1. reaction SiH3CH3* → CH3* + SiH3* on Si-terminated PtSi(011) (axes b < a < c) precovered with 4.4 PF3 per nm², 1.58 nm² cell: optB88-vdW//rev-vdW-DF2 (remark: the same calculation in rev-vdW-DF2 missed its lab check on clean surfaces' barriers; counts from the reactant's rearranged layer; the search may have missed a lower arrangement of the layer) energy of the transition state relative to the gas-phase reactant 0.88 eV, energy of the transition state less that on the clean surface, both relative to the gas -0.06 eV
2. SiCl₄(a) → SiCl₃(a) + Cl(a) on Si-terminated t-MoSi₂(112) predosed to a coverage of 5.6 I atoms/nm², 1.24 nm² cell: r2SCAN+rVV10//rev-vdW-DF2 (remark: the same calculation in rev-vdW-DF2 missed its lab check on clean surfaces' barriers; the barrier may be too high, as the path starts above the reactants' lowest state; the surface itself rearranges; the layer rearranges into a higher form than its reference, and a lower one may exist; the search may have missed a lower arrangement of the layer) energy of the transition state relative to the gas-phase reactant 2.10 eV
3. surface reaction MoO₂Br₂_ads → MoOBr₂_ads + O_ads on Mo(110) with 10.7 × 10¹⁴ cm⁻² of preadsorbed NH, 1.12 nm² cell: rev-vdW-DF2 (remark: this method missed its lab check on clean surfaces' barriers; the barrier may be far too high, as the path may not begin at the reactant's lowest pose; the layer rearranges into a higher form than its reference, and a lower one may exist) energy of the transition state relative to the gas-phase reactant -1.81 eV, energy of the transition state less that on the clean surface, both relative to the gas 3.27 eV
4. elementary step H₂* → 2H* on Ir(111) in the presence of 7.8 NH* per nm², 1.03 nm² cell: optB88-vdW//rev-vdW-DF2 (remark: the same calculation in rev-vdW-DF2 missed its lab check on clean surfaces' barriers; the layer has a lower arrangement that the search missed; the barrier may be too high, as the path starts above the reactants' lowest state; counts from the reactant's rearranged layer; the top may be too high, as its layer is in a higher form than the reactant's; the saddle is mainly another motion than the bond's breaking) energy of the transition state relative to the gas-phase reactant 0.55 eV
5. the reaction Rh(acac)(CO)2* → Rh(CH3C(O)CHC(CH2)O)(CO)2* + H* on Rh(111) precovered with 6.4 CH3 per nm², 1.57 nm² cell, acac: acetylacetonate: r2SCAN+rVV10//rev-vdW-DF2 (remark: the same calculation in rev-vdW-DF2 missed its lab check on clean surfaces' barriers; the barrier may be too high, as the path starts above the reactants' lowest state; any barrier to entering the layer is left out; the slab's lower magnetic state isn't used) energy of the transition state relative to the gas-phase reactant -1.80 eV
6. reaction Sc(Me-amd)3* → Sc(CH3NC(CH3)NCH2)(Me-amd)2* + H* on Al/Sc-terminated Al3Sc(111) precovered with 2.0 Me-amd per nm², 2.03 nm² cell, Me-amd: N,N'-dimethylacetamidinate: RPBE//rev-vdW-DF2 (remark: the layer rearranges into a higher form than its reference, and a lower one may exist; any barrier to entering the layer is left out) energy of the transition state relative to the gas-phase reactant 3.74 eV
7. dissociation of adsorbed SiH₄ into adsorbed SiH₃ and H on Cl-precovered Ru(0001) (6.9 Cl atoms per nm²), 1.02 nm² cell: r2SCAN+rVV10//rev-vdW-DF2 (remark: the same calculation in rev-vdW-DF2 missed its lab check on clean surfaces' barriers; any barrier to entering the layer is left out) energy of the transition state relative to the gas-phase reactant -1.17 eV
8. Si₂H₆(ads) → SiH₃SiH₂(ads) + H(ads) on Si-terminated NbSi₂(10-12), N(CH₃)₂-precovered at 3.9 nm⁻², 1.53 nm² cell: r2SCAN+rVV10//rev-vdW-DF2 (remark: the same calculation in rev-vdW-DF2 missed its lab check on clean surfaces' barriers; the layer rearranges into a higher form than its reference, and a lower one may exist) energy of the transition state relative to the gas-phase reactant -0.39 eV, energy of the transition state less that on the clean surface, both relative to the gas 0.61 eV
9. the reaction Ni(CH2CHCH2)(Cp)* → Ni(CH2CCH2)(Cp)* + H* on Ni-terminated δ-Ni2Si(100) (axes b < a < c) precovered with 5.7 CH3 per nm², 1.05 nm² cell: rev-vdW-DF2 (remark: this method missed its lab check on clean surfaces' barriers; the layer rearranges into a higher form than its reference, and a lower one may exist; any barrier to entering the layer is left out) energy of the transition state relative to the gas-phase reactant 0.18 eV
10. surface reaction SiH₂I₂* → SiH₂I* + I* on NiSi (111), Ni/Si-terminated, carrying 5.2 I per nm² beforehand, 1.16 nm² cell: RPBE//rev-vdW-DF2 (remark: the surface itself rearranges) energy of the transition state relative to the gas-phase reactant 2.67 eV
11. reaction SiH3N(CH3)2* → N(CH3)2* + SiH3* on Si-terminated CoSi2(111) precovered with 3.4 acac per nm², 1.49 nm² cell, acac: acetylacetonate: r2SCAN+rVV10//rev-vdW-DF2 (remark: the same calculation in rev-vdW-DF2 missed its lab check on clean surfaces' barriers; the layer has a lower arrangement that the search missed; the surface itself rearranges; counts from the reactant's rearranged layer; the top may be too high, as its layer is in a higher form than the reactant's) energy of the transition state relative to the gas-phase reactant 1.26 eV
12. reaction Rh(CH2CHCH2)(CO)2* → Rh(CH2CCH2)(CO)2* + H* on Si-terminated MnP-type RhSi(011) (axes b < a < c) precovered with 3.8 N(CH3)2 per nm², 1.58 nm² cell: RPBE//rev-vdW-DF2 (remark: the barrier may be too low, as DFT didn't follow the whole path) energy of the transition state relative to the gas-phase reactant 2.55 eV, energy of the transition state less that on the clean surface, both relative to the gas 1.87 eV
13. reaction Ni(CH2CHCH2)(Cp)* → Ni(Cp)* + CH2CHCH2* on Al/Ni-terminated NiAl(110) precovered with 2.1 CH3CH(CH2)CH3 per nm², 0.94 nm² cell: RPBE//rev-vdW-DF2 (remark: the path may rise further; only an estimate, as no saddle converged) energy of the transition state relative to the gas-phase reactant 1.87 eV
14. decomposition of CoCl₂* to CoCl* + Cl* over Al/Co-terminated CoAl(110) in the presence of coadsorbed C₂H₅ (5.5 nm⁻²), 0.91 nm² cell: RPBE//rev-vdW-DF2 (remark: the saddle has no imaginary mode on a rigid slab; the layer rearranges into a higher form than its reference, and a lower one may exist; the search may have missed a lower arrangement of the layer; the top lies below the separated reactants or products) energy of the transition state relative to the gas-phase reactant -0.22 eV
15. the reaction Co(iPr-amd)2* → Co(CH3CH(CH3)NC(CH3)NC(CH3)CH3)(iPr-amd)* + H* on Co/Si-terminated CoSi(100) precovered with 3.8 I per nm², 1.56 nm² cell, iPr-amd: N,N'-diisopropylacetamidinate: RPBE//rev-vdW-DF2 (remark: the program warned about an electronic state; the search may have missed a lower arrangement of the layer; any barrier to entering the layer is left out; may be bound too weakly, as this method favours another spin) energy of the transition state relative to the gas-phase reactant 2.18 eV
16. the reaction SiHCl3* → SiCl3* + H* on Si-terminated Mo3Si(110) precovered with 16.3 O per nm², 1.35 nm² cell: r2SCAN+rVV10//rev-vdW-DF2 (remark: the same calculation in rev-vdW-DF2 missed its lab check on clean surfaces' barriers; the surface itself rearranges; counts from the reactant's rearranged layer; the top may be too high, as its layer is in a higher form than the reactant's; the search may have missed a lower arrangement of the layer; may include a further rebuilding of the surface; only an estimate, as no saddle converged) energy of the transition state relative to the gas-phase reactant 0.71 eV
17. the reaction Zn(C2H5)(acac)* → Zn(acac)* + C2H5* on Co(0001), acac: acetylacetonate: r2SCAN+rVV10//rev-vdW-DF2 (remark: the same calculation in rev-vdW-DF2 missed its lab check) energy of the transition state relative to the gas-phase reactant -1.82 eV
18. decomposition of adsorbed Ti(CH₃)Cl₃ to adsorbed Ti(CH₃)Cl₂ and adsorbed Cl on silicon-terminated C54 TiSi₂(111) with 17.6 preadsorbed titanium atoms per square nanometer, 1.36 nm² cell: r2SCAN+rVV10//rev-vdW-DF2 (remark: the same calculation in rev-vdW-DF2 missed its lab check on clean surfaces' barriers; the program warned about an electronic state) energy of the transition state relative to the gas-phase reactant -5.43 eV
19. SiH₄* → SiH₃* + H* on Ta-precovered, Si-terminated TaSi₂(10-12) (17.7 Ta/nm²), 1.53 nm² cell: RPBE//rev-vdW-DF2 (remark: the layer has a lower arrangement that the search missed) energy of the transition state relative to the gas-phase reactant -2.14 eV
20. RhCl(CO)₂(ads) → RhCl(CO)(ads) + CO(ads) on RhAl(110) (Al/Rh termination, Al precoverage 15.8 nm⁻²), 1.01 nm² cell: rev-vdW-DF2 (remark: this method missed its lab check on clean surfaces' barriers; the barrier may be far too high, as the path may not begin at the reactant's lowest pose; the saddle has no imaginary mode on a rigid slab; the surface itself rearranges) energy of the transition state relative to the gas-phase reactant -3.49 eV
21. the reaction HI* → H* + I* on Al-terminated γ-TiAl(110) precovered with 7.3 I per nm², 1.37 nm² cell: rev-vdW-DF2 (remark: this method missed its lab check on clean surfaces' barriers; the layer has a lower arrangement that the search missed; the surface itself rearranges; counts from the reactant's rearranged layer; the search may have missed a lower arrangement of the layer; may include a further rebuilding of the surface) energy of the transition state relative to the gas-phase reactant 0.14 eV
22. breakup of surface-bound SiH₃I into an adsorbed SiH₂I fragment and one hydrogen adatom on the scandium/silicon-terminated (010) face of ScSi (c the shortest axis, b the longest): RPBE//rev-vdW-DF2 (remark: the path may rise further; the barrier may be far too high, as the path may not begin at the reactant's lowest pose; it probably has a faster way to split; only an estimate, as no saddle converged) energy of the transition state relative to the gas-phase reactant -0.09 eV
23. reaction AlH(CH₃)₂* → AlH(CH₃)* + CH₃* on Al/Ir-terminated IrAl(110) precovered with 9.8 F per nm², 1.02 nm² cell: r2SCAN+rVV10//rev-vdW-DF2 (remark: the same calculation in rev-vdW-DF2 missed its lab check on clean surfaces' barriers; the layer has a lower arrangement that the search missed; the saddle has no imaginary mode on a rigid slab; the surface itself rearranges; the layer rearranges into a higher form than its reference, and a lower one may exist; the search may have missed a lower arrangement of the layer; may include a further rebuilding of the surface) energy of the transition state relative to the gas-phase reactant -4.44 eV
24. surface reaction SiH₃Cl* → SiH₂Cl* + H* over IrSi(011), Si-terminated, axes b < a < c, with a preadsorbed Cl density of 8.9 per nm², 1.57 nm² cell: r2SCAN+rVV10//rev-vdW-DF2 (remark: the same calculation in rev-vdW-DF2 missed its lab check on clean surfaces' barriers; the saddle has no imaginary mode on a rigid slab; any barrier to entering the layer is left out; DFT didn't follow the whole path) energy of the transition state relative to the gas-phase reactant 0.28 eV